Computed values

## Pd5AgAs [P4/mmm]
DFT (r2SCAN) results
spectral width of the hyperbolic region: 0.00 eV
C*: 2
CIELAB lightness: 79
a*: 1
colour coordinate b*: 2
minimum plasma frequency over polarization directions: 5.10 eV

## Ti3V2O9 [C2/c]
r²SCAN+U, at 300 K with vibrations results
atomic volume at 300 K with phonon contributions (r2SCAN+U): 10.49 A^3/atom

## LaIrGe [I41md]
DFT (r2SCAN) results
mean atomic volume: 22.7 A^3/atom

## BaP8 [P-1], (101) surface
DFT (r2SCAN) results
surface formation energy: 0.52 J/m2

## ZrMoMn [Cmcm]
DFT (r2SCAN) results
mean atomic volume: 17.0 A^3/atom

## ZnAl2GeN4 [I-42m]
hybrid DFT (HSE06) results
calculated bandgap: 4.25 eV

## MnOsGe [C2/m]
DFT (r2SCAN) results
mean atomic volume: 14.0 A^3/atom

## CaMo5O8 [P2_1/c]
DFT (r2SCAN) results
ρ_calc: 6.70 g/cm3
E_compound − E_competing phases: -53 meV/atom
cohesive energy: 5.92 eV atom⁻¹

## TlFeMo2O8 [P-3m1]
hybrid DFT (HSE06) results
E_f: -1.80 eV atom⁻¹

## tetragonal spinel lithium zinc niobate [P4_322]
r²SCANh results
calculated min. direct gap: 4.51 eV
calculated energy gap including spin-orbit interaction: 4.36 eV
ρ_calc: 4.96 g/cm3
E_compound − E_competing phases: -2 meV/atom

## La2FeGaO6 [P2_1/c]
r²SCAN+U results
E_f: -2.94 eV atom⁻¹

## Y2ZrO5 [C2/c]
hybrid DFT (HSE06) results
calculated min. direct gap: 4.80 eV